First-principles data

r2SCANh run on alpha-KNO3 (remark: without LO-TO splitting) finished: ω_max(Γ) = 1513 1/cm
strained cells' levels (r2SCAN, without spin-orbit coupling) run on ZnHfN2 (P3m1) finished: deformation potential constant E1 for electrons = 2.4 eV
r2SCAN+U run on Cu2ZnB2O6 (P21/c) finished: D_calc = 4.67 g/cm^3, formation energy with respect to competing phases = 42 meV/atom
r²SCAN run on SrGeO4H2 (I-42d) finished: total magnetic moment per atom = 0.00 μB/atom
r²SCAN run on SrZnOSe (P63mc) finished: total magnetic moment per atom = 0.00 μB/atom
r²SCAN run on beta-SrHfS3 finished: total magnetic moment per atom = 0.00 μB/atom
HSE06 run on Pb5ZrTi4O15 (Cmm2) finished: D_calc = 7.55 g/cm^3, formation energy with respect to competing phases = 16 meV/atom
r2SCAN+rVV10 run on AgGaSeS (Cc) finished: shear modulus G = 17 GPa, Young modulus = 46 GPa